Simulation summary

According to PBEsol, rhombohedral ordered GaP0.4As0.4Sb0.2 (R3m, rhombohedral) has a lowest optical-branch frequency at the BZ center (negative for an imaginary mode) of 38.32 cm-1.
At the r2SCAN+rVV10 level, GeBi2S4 (R-3m) shows a computed band gap of 0.93 eV.
At the PET-OMat-S (machine-learned potential) level, trigonal ordered GaP0.5As0.25Sb0.25 (P3m1, trigonal) shows a C44 of 29.45 GPa, a ν (Hill average) of 0.261, a theoretical Vickers hardness (Hv, empirical model) of 5.090 GPa, a vL (polycrystal) of 4.711 km s⁻¹, an isotropic aggregate VS of 2.680 km s⁻¹ and a Debye characteristic temperature from elastic data of 308.5 K.
At the SevenNet-0 (machine-learned potential) level, RbScC2O6 (R-3) shows a volume of 14.2 Å^3/atom.
According to r2SCAN, InGa4PAs4 (R3m) (+0.75% biaxial strain in the (0001) plane) has a volume of 23.6 Å^3/atom.
At the MEAM (force field) level, Pt (+1% uniaxial strain along [111]) shows an E_strained − E_unstrained of 0.972 meV per atom and a uniaxial stress σ (positive in tension) of 2.056 GPa.
According to r2SCAN, orthorhombic CrRh5 (Cmmm, orthorhombic) has a volume of 13.6 Å^3/atom.
According to PET-MAD-S 1.6 (machine-learned potential), orthorhombic Ra3SrTe4 (Cmmm, orthorhombic) has a Voigt–Reuss–Hill shear modulus of 12.85 GPa, an E_VRH of 33.11 GPa, a ν (Hill average) of 0.288, a vL (polycrystal) of 2.721 km s⁻¹, an isotropic aggregate VS of 1.484 km s⁻¹ and a Debye characteristic temperature from elastic data of 138.1 K.
According to optB88-vdW, tetragonal Y3OsZn2 (P4/mmm, tetragonal) has a volume of 21.8 Å^3/atom.
According to r2SCAN, cubic Hf4P (Pm-3m, cubic) has a lowest optical-branch frequency at the BZ center (negative for an imaginary mode) of -56.39 cm-1.
At the r2SCAN level, tetragonal ordered KNaSe0.5Te0.5 (P4mm, tetragonal) shows a calculated density of 2.875 g/cm^3, a mean NN distance of 3.127 angstrom, a unit cell dimension a of 4.887 angstrom, a lattice constant c of 7.998 angstrom and a mean bond length between the K site and its 9 nearest neighbours of 3.641 angstrom.
At the r2SCAN level, orthorhombic Sc9NiPd2 (Immm, orthorhombic) shows an average DOS within approximately ±0.4 eV of the Fermi level of 0.971 states/eV per atom, a highest Γ-point phonon frequency of the simulation cell of 245.7 cm-1 and an E_mix (ref. Sc3Ni and Sc3Pd, both Immm) of 4.328 meV per atom.
At the PBEsol level, trigonal RhIr2 (P-3m1, trigonal) shows an average DOS within approximately ±0.2 eV of the Fermi level of 0.974 states/eV per atom, a mean magnitude of the group velocity on the Fermi surface of 6.347 10⁵ m/s, an orientationally averaged unscreened plasma frequency of 9.615 eV, an intraband plasma frequency ωp (E ∥ ab) of 9.844 eV, a c-axis unscreened plasma energy of 9.138 eV and a (ρλ)_avg over directions of 4.013 10⁻¹⁶ Ω m².
According to BEEF-vdW, Al2C (P-3m1) (remark: without LO-TO splitting) has a highest optical phonon frequency at Γ of 590 cm-1.
According to r2SCAN, tetragonal Cu2NiIn (P4/mmm, tetragonal) has a calculated density of 9.348 g/cm^3, a mean NN distance of 2.619 angstrom, a unit cell dimension a of 3.704 angstrom, a lattice constant c of 3.893 angstrom and a mean bond length between the In site and its 12 nearest neighbours of 2.664 angstrom.
At the r2SCAN+rVV10 level, W3MoTe8 (P-6m2) shows a computed band gap of 0.92 eV.